Calculated properties

Crystal & Symmetry & Case & Functional & V/N [Å³/atom] \\
\hline
KNi2O4 & P21/m & - & r2SCANh & 12.3 \\
CoP2Sb & Immm & no spin & r2SCAN & 17.4 \\
In5MnV2 & P4/mbm & - & r2SCAN & 20.1 \\
Cr2GeO5 & C2/c & - & r2SCAN & 9.8 \\